compound; space group; system; theory; remark; surface energy γ [J/m²]
Ag2Mg2CdTe4; P-3m1; (10-11) surface; r2SCAN+rVV10; -; 0.45
Ga3OCl5(012) surface; P2_1/c; -; r2SCAN+rVV10; -; 0.15
Co10Al3B8(010) surface; Immm; -; DFT-r2SCAN; -; 2.04
WMo3Se2S6(11-20) surface; R3m; -; r2SCAN+rVV10; -; 2.04
BaYAlTiO6(011) surface; Pc; -; DFT-r2SCAN; -; 1.35
Ca2GaAlO5(011) surface; Ima2; -; DFT-r2SCAN; may be polar; 1.57
Ga7AlSb4As4(110) surface; P2; -; r2SCAN+rVV10; -; 0.77
NbNOF6(301) surface; I2_13; -; r2SCAN+rVV10; -; 0.23
Y4GaSe3(010) surface; Cmcm; -; DFT-r2SCAN; -; 0.52
KSbP2S6(10-2) surface; P2_1; -; DFT-r2SCAN; -; 0.15
Ta2NbB2; Cmmm; (021) surface; DFT-r2SCAN; -; 3.40
Cs6Ta5ReOCl2F32(100) surface; P1; -; r2SCAN+rVV10; -; 0.18
ThCu5Sn(201) surface; Pnma; -; r2SCAN+rVV10; -; 1.72
Pb4Bi3(211) surface; I-43d; -; r2SCAN+rVV10; -; 0.50
ordered Pt3Ga0.5Al0.5(331) surface; Fm-3m; -; DFT-r2SCAN; -; 1.89
Ca2Cu9Au(10-10) surface; P-6m2; differently terminated; DFT-r2SCAN; -; 1.23